Crystal & Case & Functional & Remark & Result \\
\hline
hydroxylated α-cristobalite SiO2(101) with 4.9 single silanols per nm² & etch step (*O)3SiF + H2O(g) → (*O)2SiF(OH) + *OH (H2O breaking the Si-O back bond), 1.63 nm² cell & HSE06-D3(BJ)//r²SCAN+rVV10 & not checked against measurements & adsorption energy before reaction (negative if bound) -0.66 eV; reaction energy (from the separated reactants to the product) 0.54 eV; reaction energy (from the separated reactants to the product, at the best site found) -0.07 eV \\
Si(111), with one Cl on each top Si atom & etch step H(g) → H (on the site's own Si), with the surface's Si-Si (the named bond) parted (the first reaction of H• near the Si-Si back bond of (*Si)2SiCl2; once the site has reacted with 1 Cl2), 1.15 nm² cell & HSE06-D3(BJ)//r²SCAN+rVV10 with a ωB97M-V cluster correction & not checked against measurements; an adsorbed atom starts beneath the surface; includes the strain of a crowded layer & adsorption energy before reaction (negative if bound) 0.03 eV \\
dimerized Si0.5Ge0.5(100)-(2×1) with all dimer atoms singly capped by hydrogen & etch step (*Ge)(*GeH)(*Si)Si(OH) + H2O(g) → (*Ge)(*GeH)Si(OH)2 + *SiH (H2O breaking the Si-Si back bond), at the Si that starts bonded to O at 1.66, Si at 2.36, Ge at 2.40 and Ge at 2.47 Å, whose 2.36 Å bond breaks, 1.22 nm² cell & RPBE//r²SCAN+rVV10 & not checked against measurements; one random arrangement of the alloy & adsorption energy before reaction (negative if bound) -0.16 eV; reaction energy (from the separated reactants to the product) 0.02 eV; reaction energy (from the separated reactants to the product, at the best site found) -0.03 eV \\
hydroxyl-terminated monoclinic-phase HfO2(001) carrying 7.6 bridging OH groups per nm² & etch step *Hf + *OH + HCl(g) → *Hf-Cl + H2O(g) (HCl turning OH into H2O), 1.06 nm² cell & r²SCAN+rVV10 & not checked against measurements & adsorption energy before reaction (negative if bound) -0.40 eV; reaction energy (from the separated reactants to the separated products) 0.08 eV \\